| crystal | symmetry | case | theory | remark | result | expt. |
|---|---|---|---|---|---|---|
| B2 TiRu | Pm-3m | (110) surface, 6.5 Å film | DFT (r2SCAN) | doubtful: it includes the strain energy of another functional's geometry | γ_surf 2.82 J/m² | - |
| In6Se5S | Cm, no. 8 | atomically thin sheet, 2 layers thick | PBE0@PBE | - | calculated direct band gap 2.379 eV | - |
| Sn2GeTe6 | - | atomically thin sheet | DFT (r2SCAN) | doubtful: it includes the strain energy of another functional's geometry | ΔEf -0.02 eV atom⁻¹ | - |
| 1T-SnSe2 | P-3m1, no. 164 | atomically thin sheet, 4 layers thick | MS2 | - | electron affinity χ 5.22 eV | SnSe2 (P-3m1): electron affinity 5.18 eV (n-type) |
| platinum germanide (PtGe2) | Pnnm, no. 58 | (010) facet, 6.2 Å thick film | DFT (PBEsol) | - | average DOS within approximately ±0.2 eV of the Fermi level 0.484 states/eV per atom | - |
| LiBSiO4 | I-4 | neutral B-on-Si antisite, 35-atom cell | DFT (PBEsol) | - | M_tot per cell 1 Bohr magnetons; largest single-site spin moment (m_max) 0.152 Bohr magnetons | - |
| (010)-oriented Ca4PAsI2 surface | C2/m, no. 12 | 8.7 Å thick film | DFT (LDA) | - | IP 3.70 eV | - |
| (001)-oriented ordered Hf0.5Ti0.5Si2 surface | P2/c, no. 13 | 12.1 Å thick film | DFT (PBE) | - | calculated band gap Eg 0.00 eV | - |